Computed values

crystal & case & functional & remark & Gibbs energy of the reactant complex relative to the separated reactants (25 °C) [kJ/mol] & Gibbs energy of the transition state relative to the separated reactants (Sn-O breaks and 2 H transfers, 25 °C) [kJ/mol] & Gibbs energy of the product complex relative to the separated reactants (25 °C) [kJ/mol] \\
\hline
acid hydrolysis of the Sn–O bond in the SnO2 cluster model Sn(OH)3-OSn(OH)3 by aqueous H3O⁺ & hydrolysis in 1 M etchant with 6 extra explicit solvent waters & ωB97M-V/SMD//B3LYP-D4 & this method missed its lab check; includes the metal's uptake of water; the metal may hold too few waters; forms with a further bridge, which can be much lower, were left out & -131.3 & -69.1 & -103.9 \\